Calculated properties

Na2 Nb1 O6 Re1 in P21/c; r2SCAN; calculated VBM–CBM gap: 0.00 eV
Br6 Ni1 Pb1 Rb2 in Fm-3m; r2SCAN+U+rVV10; calculated VBM–CBM gap: 2.05 eV
Sr2YbNbO6 in P21/c; r2SCAN; calculated VBM–CBM gap: 1.04 eV
CaO2 in C2/c; HSE06; calculated VBM–CBM gap: 5.17 eV
S4 Ti3 in P63/m; HSE06; calculated VBM–CBM gap: 0.00 eV
K3ThF7 in Cm; r2SCAN; calculated VBM–CBM gap: 6.87 eV
Ca4 N4 Zr1 in P-1; HSE06; calculated VBM–CBM gap: 2.15 eV
F6 Fr2 Rb1 Y1 in Fm-3m; HSE06; calculated VBM–CBM gap: 8.07 eV
iron orthotitanate in C2/c; HSE06; calculated VBM–CBM gap: 1.24 eV [observed: Fe2TiO4 (Fd-3m): band gap 2.2 eV]
Cl8 Pb2 Pu1 Tl1 in P2/m; r2SCAN+U; calculated VBM–CBM gap: 1.96 eV
Mg1 Sb2 Te4 in C2/m; HSE06; calculated VBM–CBM gap: 0.92 eV
Au1 C1 Rh1 Sr2 in P4/mmm; HSE06; calculated VBM–CBM gap: 0.00 eV
Na2 Pb3 Te4 in C2/m; r2SCAN+rVV10; calculated VBM–CBM gap: 1.38 eV
Ba1 K1 O4 U1 in I4mm; HSE06; calculated VBM–CBM gap: 3.67 eV
Li2MnPaSe4 in I-4m2; HSE06; calculated VBM–CBM gap: 1.84 eV
P1 Pt1 Si1 in Pbca; r2SCAN; calculated VBM–CBM gap: 0.23 eV
PbYIO6 in P-31c; HSE06; calculated VBM–CBM gap: 3.30 eV
Cu1 Pd1 Rb1 Se5 in P21/m; HSE06; calculated VBM–CBM gap: 1.77 eV
Cu1 Fe1 Li2 O4 in P2/m; HSE06; calculated VBM–CBM gap: 1.87 eV
CuNpBr6 in C2; HSE06; calculated VBM–CBM gap: 1.59 eV
As1 Ru1 V1 in F-43m; HSE06; calculated VBM–CBM gap: 1.16 eV
Am2 O5 Re1 in I4/m; HSE06; calculated VBM–CBM gap: 1.78 eV
Cu1 Pt2 Sc2 Zn1 in Ibam; r2SCAN; calculated VBM–CBM gap: 0.00 eV
Li3Cu4CoO8 in C2/m; HSE06; calculated VBM–CBM gap: 0.00 eV
Cl6 In1 Li1 Sn2 in R3; HSE06; calculated VBM–CBM gap: 3.10 eV
Ba1 O6 Os1 Sc1 in P312; HSE06; calculated VBM–CBM gap: 1.00 eV
F4 In1 Tl1 in C2/c; HSE06; calculated VBM–CBM gap: 4.00 eV
Ge1 Ir1 O6 Tl1 in P-31c; HSE06; calculated VBM–CBM gap: 0.26 eV
Au2 Cu1 Fe1 O6 in C2/c; HSE06; calculated VBM–CBM gap: 1.24 eV
Ce1 Co1 O8 P2 in C2/m; HSE06; calculated VBM–CBM gap: 1.52 eV
Cu3O2(AsO4) in Cmc21; HSE06; calculated VBM–CBM gap: 2.52 eV
Al1 Ba2 Zn7 in P-4m2; r2SCAN; calculated VBM–CBM gap: 0.00 eV